Sn2HfGeSi2N8 [Pm, monoclinic], +1.6% (001) biaxial strain by DFT-PBEsol (remark: doubtful) -> hole eff. mass (directional harmonic avg.) 1.458 mₑ
wurtzite-derived magnesium germanium nitride by PBEsol+D3 -> hole eff. mass (directional harmonic avg.) 0.567 mₑ
Zn2PI [P3m1, trigonal] by DFT (LDA) -> hole eff. mass (directional harmonic avg.) 0.242 mₑ, G_Hill 17.22 GPa, Young's modulus E in the Hill approximation 45.56 GPa, C11 101.9 GPa, C12 46.03 GPa
VCoSi [F-43m, cubic] by DFT-PBE -> hole eff. mass (directional harmonic avg.) 0.712 mₑ
Mg3Zn2S5 [I4/mmm] by DFT-PBEsol (remark: doubtful) -> hole eff. mass (directional harmonic avg.) 0.638 mₑ
lanthanum dititanate [Cmc21, orthorhombic] by DFT-PBE (remark: doubtful) -> hole eff. mass (directional harmonic avg.) 4.164 mₑ
PbSrSn2O6 [I-42m, tetragonal] by DFT-r2SCAN -> hole eff. mass (directional harmonic avg.) 1.417 mₑ
CaPbCl4 [P4/nmm, tetragonal] by DFT (LDA) -> hole eff. mass (directional harmonic avg.) 1.791 mₑ
Cd5ZnSSe5 [Cm, monoclinic] by LAK -> hole eff. mass (directional harmonic avg.) 0.346 mₑ
TlI-type stannous sulfide, +2.4% [001] uniaxial strain by rev-vdW-DF2 -> hole eff. mass (directional harmonic avg.) 0.132 mₑ, E_strained − E_unstrained 2.652 meV/atom, tension-positive uniaxial stress 1.502 GPa; vs experiment: unstrained SnS (orthorhombic, Pnma): hole mass = 0.95 m_e (density-of-states)
Hf3SnS3Se5 [P3m1, trigonal] by LAK -> hole eff. mass (directional harmonic avg.) 0.758 mₑ
Sr2HfSnO6 [P4/mmm], at 4 GPa by DFT-PBE (remark: doubtful) -> hole eff. mass (directional harmonic avg.) 1.259 mₑ
InGaSe2 [P3m1, trigonal], -1.5% [11-20] uniaxial strain by PBEsol+D3(BJ) -> hole eff. mass (directional harmonic avg.) 0.224 mₑ, E_strained − E_unstrained 1.214 meV/atom, tension-positive uniaxial stress -1.079 GPa
TiSiC2 [P3m1, trigonal] by AM05 (remark: doubtful) -> hole eff. mass (directional harmonic avg.) 1.307 mₑ
GeSi5 [Pmma, orthorhombic], 4.5 GPa by GFN1-xTB (tight binding) -> hole eff. mass (directional harmonic avg.) 0.269 mₑ
Mg3HgZn2O6 [P3m1] by DFT-r2SCAN -> hole eff. mass (directional harmonic avg.) 0.839 mₑ
trilithium bismuthide [P63/mmc, hexagonal], -2.4% [0001] uniaxial strain by DFT-PBE -> hole eff. mass (directional harmonic avg.) 0.249 mₑ, E_strained − E_unstrained 2.949 meV/atom, tension-positive uniaxial stress -1.717 GPa
Li2SbOF5 [P31] by DFT (LDA) (remark: doubtful) -> hole eff. mass (directional harmonic avg.) 4.968 mₑ
HfTi3O8 [C222, orthorhombic], uniaxially strained by +2.25% along [100], zero transverse strain by DFT (LDA) (remark: doubtful) -> hole eff. mass (directional harmonic avg.) 2.225 mₑ
Mg4SnSiO8 [P2/m, monoclinic] by DFT-PBE -> hole eff. mass (directional harmonic avg.) 2.316 mₑ
AlGaB2N4 [Amm2, orthorhombic], -2% [001] uniaxial strain by DFT-PBEsol -> hole eff. mass (directional harmonic avg.) 0.621 mₑ, E_strained − E_unstrained 4.198 meV/atom, tension-positive uniaxial stress -7.907 GPa
CsCu2Cl3 [Cmcm, orthorhombic] by AM05 (remark: doubtful: it relaxed to a cell whose proportions differ from the given one's by over 8%) -> hole eff. mass (directional harmonic avg.) 3.436 mₑ
Si2GeO6 [C222, orthorhombic], +1.2% (100) biaxial strain by DFT-PBEsol (remark: doubtful) -> hole eff. mass (directional harmonic avg.) 2.711 mₑ
Bi3SbS3Te3, nanosheet by PBE+D3 (remark: doubtful) -> hole eff. mass (directional harmonic avg.) 0.342 mₑ
lead diphosphate [P21/c, monoclinic], +3% (001) biaxial strain by DFT-PBE (remark: doubtful) -> hole eff. mass (directional harmonic avg.) 1.396 mₑ
Ca2ZrSnO6 [P4/mmm, tetragonal] by AM05 (remark: doubtful) -> hole eff. mass (directional harmonic avg.) 1.400 mₑ
zinc(II) sulfate [F-43m, cubic] by DFT-PBE (remark: doubtful) -> hole eff. mass (directional harmonic avg.) 6.088 mₑ
corundum-type diindium trioxide [R-3c, rhombohedral], +2.4% (0001) biaxial strain by LAK -> hole eff. mass (directional harmonic avg.) 2.641 mₑ, E_strained − E_unstrained 12.83 meV/atom, avg. in-plane stress (+ = tension) 7.091 GPa
InSbNP [P3m1, trigonal], -1% (0001) biaxial strain by PBE+D3(BJ) (remark: doubtful: the gap is so narrow that the bands may be inverted) -> hole eff. mass (directional harmonic avg.) 0.519 mₑ
lead(II) zirconate [P4mm, tetragonal], lattice fixed to that of PbTiO3 by DFT (LDA) -> hole eff. mass (directional harmonic avg.) 0.423 mₑ
α-PbO2-type zinc(II) fluoride by GLLB-SC (remark: doubtful) -> hole eff. mass (directional harmonic avg.) 5.572 mₑ
GeSi3O8 [C2/m], +0.75% biaxial strain in the (010) plane by DFT-PBE -> hole eff. mass (directional harmonic avg.) 1.342 mₑ